DFT results

AsFGe₃Zn (space group Imma); HSE06 hybrid DFT; formation energy from the elements -0.66 eV atom⁻¹
CuRh₃Sn₂ (space group C2/m); r2SCAN meta-GGA; theoretical energy gap 0.00 eV
CaZn₂ (space group Imma); r2SCAN meta-GGA; mean atomic volume 20.6 Å³/atom
Rh₃Ag-covered Ru(0001) subjected to +1.5% strain at T = 200 °C; PBE; εd -1.81 eV; minimum exchange energy with the second layer 0.67 eV; C–O stretch frequency of on-top CO 2010 cm⁻¹; desorption T 531 K; CO* coverage 0.50 ML